Simulation summary

compound; symmetry; system; theory; remark; result
one Ga atom on a free-standing 1H-MoS2 monolayer with an S tetravacancy, two adjacent sites vacant in both the top and bottom faces; -; -; HSE06+rVV10 on r²SCAN+rVV10 geometries; "not checked against measurements; leaving the opening costs more"; barrier to pass through the sheet from where it lands 0.94 eV
Si–O bond cleavage in Si(OH)3-OSiH3 (a cluster model of SiO2) by NH2O⁻ in aqueous solution; -; 3 additional explicit water molecules, 1 M etchant, associative mechanism; r²SCAN-D4/SMD//B3LYP-D4; this method missed its lab check; "Gibbs energy of the reactant complex relative to the separated reactants (25 °C) -34.9 kJ/mol; Gibbs energy of the first transition state relative to the separated reactants (Si-O forms, 25 °C) 5.4 kJ/mol; Gibbs energy of the intermediate relative to the separated reactants (adduct, 25 °C) -1.3 kJ/mol; Gibbs energy of the second transition state relative to the separated reactants (Si-O breaks, 25 °C) 25.4 kJ/mol; Gibbs energy of the product complex relative to the separated reactants (25 °C) -20.9 kJ/mol"
NiSi2; Fm-3m; B on Ni's site; PBEsol + defect scattering theory; "not checked against measurements; the real crystal may never be dilute in its defects"; residual resistivity in the dilute limit 20.6 μΩ cm per at.%
amorphous InGaZnO4 of low density (5.53 g/cm³); -; "O atom (bonded to 2 In and 1 Ga; 3.38 Å from the defect) at an O vacancy holding one H (charge +1; as H on metal; the missing O was bonded to 3 In and 1 Zn; nearest metals In at 1.8 Å, In at 2.5 Å, In at 2.8 Å, In at 2.9 Å and Zn at 3.0 Å)"; HSE06 on r²SCAN geometries; "such values missed their lab check; a learned potential made the glass"; quadrupole coupling C_Q of ¹⁷O 5.84 MHz